Calculated properties

crystal & case & functional & remark & log10 of the effective defect diffusivity in cm²/s at 100 °C, Fermi level at the conduction band minimum, including trapping at charge -1 & log10 of the effective defect diffusivity in cm²/s at 200 °C, Fermi level at the conduction band minimum, including trapping at charge -1 & log10 of the effective defect diffusivity in cm²/s at 300 °C, Fermi level at the conduction band minimum, including trapping at charge -1 & log10 of the effective defect diffusivity in cm²/s at 400 °C, Fermi level at the conduction band minimum, including trapping at charge -1 \\
\hline
hydrogen interstitial in low-density a-InGaZnO$_4$ with a density of 4.75 g cm⁻³ & 168-atom model no. 3 & DD-PBE0 + transition-state theory with r²SCAN prefactors & a learned potential made the glass; the activation energy is too high, to judge by measurements & -27.6 & -22.1 & -18.6 & -16.1 \\